{"compound": "AlLa₃ (100) surface", "space_group": "Pm-3m, #221", "method": "r²SCAN+rVV10", "E_surf [J m⁻²]": 0.98}